Formula & Case & Method & Hole mass (harmonic mean over directions) [m_e] & lab value \\
\hline
wurtzite ZnO & at 2 GPa & GGA-PBE & 0.414 & ZnO (wurtzite, P63mc) at ambient pressure: hole mass = 0.6 m_e (298 K) \\